Computed values

Task: estimate the r2SCAN result for O21 Tl2 V8 (C2/m).
Answer: energy above hull 10 meV/atom, cohesive energy 5.62 eV/atom, density 4.71 g/cm³ and formation energy with spin-orbit coupling -2.347 eV/atom